Calculated properties

Cr2SrK2O8 [R-3m] / GW (G0W0@r2SCAN) / calculated smallest direct gap: 5.69 eV / QP weight at the VBM: 0.75 / quasiparticle weight at the conduction band minimum: 0.76 / calculated band gap in the presence of spin-orbit coupling: 5.49 eV / calculated E_g^dir (with SOC): 5.68 eV
Ni9Ca2O13 [C2/m] / DFT-HSE06 / calculated bandgap: 0.0 eV
Cu2SrGeS4 [C2] / DFT-r2SCAN / Cu–S nearest-neighbor distance: 2.21 Å / Ge–S nearest-neighbor distance: 2.23 Å / Sr–S nearest-neighbor distance: 3.11 Å
Ca8Pt2In [C2/m] / DFT-r2SCAN / Im ε_inter at ħω = 0.5 eV: 52 / Im ε_inter at ħω = 0.75 eV: 39 / Im ε_inter at ħω = 1 eV: 32 / Im ε_inter at ħω = 1.25 eV: 25 / Im ε_inter at ħω = 1.5 eV: 20 / Im ε_inter at ħω = 2 eV: 10